Simulation summary

| Crystal | System | Theory | Fluorine–hydrogen separation in the transition state for the bond that breaks [Å] | Lower bound on the wavenumber of the unstable (imaginary) mode at the TS [cm^-1] |
|---|---|---|---|---|
| bare GaSb(110) | etch step HF(g) → F (on 1 Ga) + H (on 1 Sb) (HF splitting its H-F bond, starting over Ga and Sb), 1.58 nm² cell | r²SCAN+rVV10 | 1.39 | 809 |